First-principles data

Crystal  Symmetry  System  Method  Density of states within about 0.4 eV of the Fermi level [states/eV per atom]
Ag₃Au₃Mg₂  Immm  mercury replacing gold (Hg_Au) (14-fold site), site fraction 1/12  HSE06  0.249